Simulation summary

tantalum niobium germanide Ta2Nb3Ge in Cmmm, #65 by OFR2 (remark: doubtful: it includes the strain energy of another functional's geometry) => energy of mixing from Nb5Ge and Ta5Ge in the Cmmm structure -2.685 meV/atom